Calculated properties

Formula; Symmetry; System; Functional; Volume [Å³/atom]
orthorhombic Ge1 La3 S2; Immm; -; r2SCAN; 27.5
orthorhombic Nb2 Ni1; Fmmm; -; HSE06; 15.2
trigonal Nb1 S1 Se3 W1; P3m1; +1.6% equibiaxial strain in (0001); HSE06+D3(BJ); 19.6
CuAu-ordered Ga0.5Al0.5As; P-4m2; pressure: 1 GPa; PBEsol; 22.5
tetragonal Si1 Ta1 Ti1; I4/mmm; -; HSE06; 15.5
monoclinic Lu1 N2 O4 Ti2 Y1; C2; -; PBEsol; 11.2
tetragonal Co1 Ir4; I4/m; -; r2SCAN; 13.7
orthorhombic Ir1 Nb5; Cmmm; -; MS1; 17.0